According to PET-MAD-S 1.6+D3(BJ) (machine-learned potential), Zn$_3$CdSe$_2$Te$_2$ (Cm) (+3.6% biaxial strain parallel to (001)) has a lowest optical phonon at the zone centre (negative if imaginary) of 42.90 cm⁻¹. According to HSE06, the copper mercury lead sulfide Cu$_2$HgPbS$_4$ (I-42m) has a lowest optical phonon at the zone centre (negative if imaginary) of 46.84 cm⁻¹. At the MACE-MPA-0 (machine-learned potential) level, scheelite NbLuO$_4$ (I4$_1$/a) shows a lowest optical phonon at the zone centre (negative if imaginary) of 101.7 cm⁻¹. At the optPBE-vdW level, Ga$_4$InN$_2$As$_3$ (R3m) (under an applied pressure of 6 GPa) shows a lowest optical phonon at the zone centre (negative if imaginary) of 24.46 cm⁻¹. According to r2SCAN, intermetallic In$_3$Ga$_2$Bi$_2$ (C2/m) (remark: doubtful: it relaxed to a cell whose proportions differ from the given one's by over 8%) has a lowest optical phonon at the zone centre (negative if imaginary) of 17.77 cm⁻¹. At the r2SCAN level, intermetallic WAu$_3$ (P6$_3$/mmc) shows a lowest optical phonon at the zone centre (negative if imaginary) of -42.00 cm⁻¹. According to PBEsol, Mg2HgZn2S5 (R3m) has a lowest optical phonon at the zone centre (negative if imaginary) of 22.73 cm⁻¹. According to MACE-MPA-0 (machine-learned potential), intermetallic SrPt$_2$Al$_9$ (P6/mmm) has a lowest optical phonon at the zone centre (negative if imaginary) of -80.03 cm⁻¹. At the PBEsol level, the gallium aluminum arsenide GaAl$_2$As$_3$ (Imm2) (under an applied pressure of 1 GPa) shows a lowest optical phonon at the zone centre (negative if imaginary) of 79.01 cm⁻¹, a mean lattice thermal conductivity at 300 K of 40.69 W/(m K) and a mean lattice thermal conductivity at 300 K with a single isotope of each element of 41.07 W/(m K). At the SevenNet-l3i5+D3(BJ) (machine-learned potential) level, the gold tantalum oxide AuTaO$_3$ (R-3c) shows a lowest optical phonon at the zone centre (negative if imaginary) of -29.92 cm⁻¹. According to r2SCAN, BaSrLaRuO6 (R3) (remark: not the ground state) has a lowest optical phonon at the zone centre (negative if imaginary) of 81.42 cm⁻¹. At the HSE06 level, the indium lead antimonide InPbSb$_2$ (R-3m) shows a lowest optical phonon at the zone centre (negative if imaginary) of 65.75 cm⁻¹.